Calculated properties

crystal; space group; theory; result
orthorhombic Ba3In11; Immm; r²SCAN; "average partial charge on barium by Bader partitioning 1.20 e; average partial charge on indium by Bader partitioning -0.33 e"
orthorhombic Sr4CuAgN2; Amm2; r²SCAN; Fermi-level density of states 0.094 per eV per atom
rhombohedral BaPdO3; R-3m; r²SCAN; "Bader volume averaged over Ba sites 23.2 Å³; Bader volume averaged over Pd sites 10.7 Å³; Bader volume averaged over O sites 12.8 Å³"
rhombohedral Sr4Zn2In; R-3m; r²SCAN; "Bader volume averaged over Sr sites 25.9 Å³; Bader volume averaged over Zn sites 48.0 Å³; Bader volume averaged over In sites 44.8 Å³"